Calculated properties

According to DD-PBE0 on HSE06 geometries, Nb on Hf's site next to Y on Hf's site in monoclinic HfO2 in P21/c (charge -1, spin 1/2, about C1 symmetry, nucleus: Hf with 7 O at 2.04 to 2.24 Å, 3.4 Å from the atom with the most spin) has a net spin on the atom (in its Voronoi cell) of 0.006 electrons.
According to r2SCAN on HSE06 geometries, Ge on Al's site next to Li on Al's site in wurtzite AlN in P63mc (charge 0, spin 1/2, about Cs symmetry, nucleus: Al with 4 N at 1.87 to 1.91 Å, 1.89 Å from the atom with the most spin, mean of 2 alike) has a quadrupole coupling eQVzz/h of ²⁷Al of 5.24 MHz and a net spin on the atom (in its Voronoi cell) of -0.005 electrons.